{"formula": "ordered W₁.₅Mo₀.₅CuAl₅", "sg": "#123", "case": "Zn substitutional on Al (ZnAl) (next to 6 Al, 2 Cu, 1 Mo and 3 W), 1 out of 20", "xc": "r2SCAN", "lattice constant a [Å]": 5.296, "lattice constant c [Å]": 8.245, "mean distance from the doped site to its 12 nearest neighbours [Å]": 2.726, "change in volume per atom [%]": -0.196}
{"formula": "strontium palladium phosphide (SrPdP)", "sg": "#187", "case": "(11-20)-oriented surface, film thickness 8.2 Å", "xc": "LDA", "remark": "doubtful: it includes the strain energy of another functional's geometry", "surface energy [J/m²]": 1.25}
{"formula": "BaNiO3", "sg": "P63mc", "case": "V substituting for Ni, 1 in 6", "xc": "r2SCAN", "net spin moment of the cell [μB]": 1, "largest spin moment on one atom [μB]": 0.793}
{"formula": "manganese platinum oxide (MnPt₃O₈)", "sg": "#166", "case": "two-dimensional (2D) nanosheet, 1-layer", "xc": "HSEsol", "remark": "not the ground state", "electron affinity [eV]": 5.72}
{"formula": "TiAl2", "sg": "P63/mmc", "case": "(10-10) surface, 8.8 Å film", "xc": "PBEsol", "work function [eV]": 4.13}
{"formula": "ordered Ga₀.₅Al₀.₅P₀.₇₅As₀.₂₅(11-20) slab", "sg": "#156", "case": "film thickness 5.8 Å", "xc": "r2SCAN", "surface energy [J/m²]": 0.88}
{"formula": "intermetallic MnRhNiAl(110) slab", "sg": "#216", "case": "film thickness 8.3 Å", "xc": "PBEsol", "work function [eV]": 4.77}
{"formula": "SrMg4AgZn2", "sg": "R-3m", "case": "Au substituting for Ag, 1 in 4", "xc": "PBEsol", "substitution energy [eV]": -0.92}
{"formula": "CsNaSb", "sg": "I4/mmm", "xc": "PET-MAD-S 1.6 (machine-learned potential)", "lowest optical phonon at the zone centre (negative if imaginary) [cm⁻¹]": 43.98}
{"formula": "Nb₂CN", "sg": "#187", "case": "neutral N vacancy (VN) (site 1 of 2), 48-atom supercell, elemental reference states", "xc": "MACE-MPA-0 (machine-learned potential)", "formation energy [eV]": 2.95}
{"formula": "CaPd2InGa", "case": "(100) film, about 9 Å thick (on the ordered crystal's own axes), with Si for the outermost Ga", "xc": "HSE12", "density of states within about 0.2 eV of the Fermi level [states/eV per atom]": 0.355}
{"formula": "AuGeAs2", "sg": "I-42d", "case": "neutral As vacancy, 32-atom cell", "xc": "HSE06", "density of states within about 0.4 eV of the Fermi level [states/eV per atom]": 0.356}
{"formula": "FeSO₄F", "sg": "#15", "case": "N substitutional on O (NO) (site 1 of 2), 1 out of 16", "xc": "PBEsol", "remark": "not the ground state", "net spin moment of the cell [μB]": 19, "largest spin moment on one atom [μB]": 3.964}
{"formula": "TiHfCN", "sg": "#25", "xc": "PBEsol", "density of states within about 0.4 eV of the Fermi level [states/eV per atom]": 0.278}
{"formula": "Sn3Pt2S8Se2", "sg": "P3m1", "case": "As substituting for S (site 5 of 8), 1 in 24", "xc": "optB88-vdW", "remark": "doubtful: it includes the strain energy of another functional's geometry", "substitution energy [eV]": 0.76}
{"formula": "ordered PtS₀.₈Se₁.₂", "sg": "#164", "case": "neutral S self-interstitial (Sᵢ), 45-atom supercell, elemental reference states", "xc": "BEEF-vdW", "remark": "doubtful: it includes the strain energy of another functional's geometry", "formation energy [eV]": 1.75}
{"formula": "AgGaSe2", "sg": "P-4m2", "case": "Zn substituting for Ga, 1 in 8", "xc": "LDA", "remark": "doubtful: it includes the strain energy of another functional's geometry", "substitution energy [eV]": 0.45}
{"formula": "zirconium nitride (Zr₂N)", "sg": "#164", "xc": "r2SCAN", "remark": "doubtful: two programs disagree under PBEsol", "lattice constant c [Å]": 5.256}
{"formula": "rhombohedral LaFeO₃", "case": "Ca substitutional on La (CaLa), 25% Ca doping", "xc": "PBEsol+DMFT", "largest lasting moment of a d shell in the paramagnet [μB]": 4.400, "largest instantaneous moment of a d shell [μB]": 4.468}
{"formula": "Ti2V2Mn", "sg": "I4/mmm", "case": "(110) surface, 8.5 Å film", "xc": "HSE06", "density of states within about 0.2 eV of the Fermi level [states/eV per atom]": 0.831}
{"formula": "ordered Pb₂GeTe₀.₅Se₂.₅", "sg": "#12", "xc": "r²SCAN0", "computed band gap [eV]": 1.28}
{"formula": "intermetallic MoNi₅(10-10) slab", "sg": "#189", "case": "film thickness 7.5 Å", "xc": "r2SCAN", "work function [eV]": 4.81}
{"formula": "YRuIrB2", "sg": "I-4m2", "case": "Pt substituting for Ru, 1 in 5", "xc": "r2SCAN", "density of states within about 0.4 eV of the Fermi level [states/eV per atom]": 0.279}
{"formula": "copper bismuth indium selenide (Cu₂BiInSe₄)", "sg": "#121", "case": "neutral Se vacancy (VSe), 32-atom supercell, elemental reference states", "xc": "HSE06", "remark": "doubtful: it includes the strain energy of another functional's geometry", "formation energy [eV]": 1.67}